Crystal  Symmetry  Theory  Largest lasting moment of a d shell in the paramagnet [μB]  Largest instantaneous moment of a d shell [μB]
monoclinic FePtNi10  C2/m, #12  PBEsol+DMFT  2.768  2.932